boron-doped Al$_{0.75}$Sc$_{0.25}$N, hexagonal BN-like polymorph with planarity enforced, 8.33% cation-site doping, Al$_{32}$Sc$_{12}$B$_{4}$N$_{48}$ SQS supercell, one configuration, coherent with wurtzite (0001) at -2% biaxial strain by r2SCAN+rVV10 => effective coordination number of N 2.9, mean bond length of N 1.776 Å
3C-SiC (F-43m) with B on 0.926% of the Si sites (4.5×10²⁰ cm⁻³), periodic array of neutral dopants, at the undoped r2SCAN lattice, no spin-orbit coupling by TASK on r2SCAN geometries (remark: the same calculation in HSE06 missed its lab check) => calculated change in the band gap on doping (between the host-like band edges) -0.035 eV
lutetium monosilicide (Cmcm, #63), lutetium vacancy defect by PBEsol (remark: the same calculation in r2SCAN missed its lab check on diffusion in compounds) => migration barrier (along a) 2.26 eV, activation energy of diffusion, formation plus migration (along a, stoichiometric crystal at 300 °C) 4.51 eV, migration barrier (along b) 2.94 eV, activation energy of diffusion, formation plus migration (along b, stoichiometric crystal at 300 °C) 5.19 eV, migration barrier (along c) 2.26 eV, activation energy of diffusion, formation plus migration (along c, stoichiometric crystal at 300 °C) 4.51 eV
beta-silicon nitride, interstitial tantalum atom, lowest-energy configuration for each charge state by HSE06 (remark: the supercell may bias an open shell's anisotropy; not checked against measurements) => slope of the formation energy with tensile biaxial strain in the (001) plane (charge 0) 67 meV/%, slope of the formation energy with tensile strain under uniaxial stress along [100] (charge 0) 19 meV/%
gas-phase dissociative ionization e⁻ + AlCl(SMe) → AlCl + SMe⁺ + 2 e⁻ by PBE0-D3(BJ)//ωB97X-D3(BJ) (remark: not checked against measurements) => thermochemical threshold energy at 0 K 11.01 eV
a shorted capacitor of polar (Pca21) Hf0.5Zr0.5O2 (001) between Mo(110) electrodes, 8 cation planes thick, ordered alloy, bcc Mo strained to fit the film, abrupt single-domain model, polarization counted from cubic fluorite, with Y in place of all the outermost cations and 1/2 O removed for each outermost cation at its top interface, polarized away from the top interface, at the interface that the polarization points away from by r2SCAN+rVV10 (remark: not checked against measurements) => areal density of contacts from the film's O to the electrode's Mo 11.4 per nm², shortest length of contacts from the film's O to the electrode's Mo 2.07 Å, mean length of contacts from the film's O to the electrode's Mo 2.15 Å, areal density of contacts from the film's Y to the electrode's Mo 26.5 per nm², shortest length of contacts from the film's Y to the electrode's Mo 3.11 Å, mean length of contacts from the film's Y to the electrode's Mo 3.65 Å
gaseous GeH(OMe)3⁺, doublet, cation of: trimethoxygermane by ωB97X-D3(BJ) => zero-point energy 3.596 eV
IGZO (P2/m, #10), vacancy-nitrogen pair ($\mathrm{Vac_{In}}$–$\mathrm{N_{O}}$), Ga and Zn ordered in rows, charge +4, C1 symmetry, local vibrational mode: the 3rd highest of 5, mainly a stretch of O-N by RPBE at r2SCAN's lattice (remark: its lab check passed, but had no case like this; the structure may be metastable in r2SCAN) => harmonic wavenumber 992 cm-1
reaction Rh(C2H4)2(Cp)* → Rh(cyclo[CCHCHCHCH])(C2H4)2* + H* on Rh(111) precovered with 1.9 (Cp) per nm², supercell area of 1.57 nm² by rev-vdW-DF2 => C-H distance in the transition state (breaking bond) 1.51 Å, magnitude of the transition state's imaginary frequency (rigid slab) 733 cm-1, net Bader charge on the adsorbate in the transition state -0.12 e, zero-point correction to the forward barrier -0.10 eV
TaN (P-6m2), WC-type structure, under a constant hydrostatic pressure of 8 GPa, in tension along [0001], other stresses relaxed, stress and strain counted from the hydrostatic state by PBEsol => true tensile stress (at 1% tensile strain) 8.25 GPa, true tensile stress (at 2.5% tensile strain) 19.8 GPa, true tensile stress (at 5% tensile strain) 37.5 GPa, true tensile stress (at 7.5% tensile strain) 53.3 GPa, true tensile stress (at 10% tensile strain) 67.4 GPa, true tensile stress (at 12.5% tensile strain) 80.0 GPa
reaction Ru(C6H6)(chd)* → Ru(C6H6)* + chd* on Ru(0001) precovered with 10.1 H per nm², 1.59 nm² cell, chd: 1,3-cyclohexadiene by RPBE//rev-vdW-DF2 (remark: the search may have missed a lower arrangement of the layer; the clean surface's value is doubtful; only an estimate, as no saddle converged; it binds differently on the clean surface) => energy of the transition state less that on the clean surface, both relative to the gas 4.14 eV
gas-phase reaction InH2(OiPr) → InH2(OH) + propene by ωB97M(2)//PBE0-D3(BJ) (remark: not checked against measurements) => reaction enthalpy at 298 K 59.3 kJ/mol